Simulation summary

We ran revTPSS on rhombohedral ordered Ga0.5Al1.5O3 (R-3) (R-3 ordered phase, 50% dissimilar pairs) (remark: doubtful: it includes the strain energy of another functional's geometry) and found that its total energy with respect to the R3-ordered phase is 3.526 meV/atom.

We ran DFT (PBEsol) on rhombohedral ordered In1.5Ga0.5O3 (R32) and found that its total energy with respect to the R3-ordered phase is 0.960 meV/atom.

When rhombohedral In3ScO6 (R-3) (R-3 ordered phase, 50% dissimilar pairs) is calculated with DFT (PBE), the total energy with respect to the R3-ordered phase is 1.284 meV/atom.

When rhombohedral ordered Ga1.5Al0.5O3 (R-3) is calculated with MACE-MPA-0 (machine-learned potential), the total energy with respect to the R3-ordered phase is 2.418 meV/atom.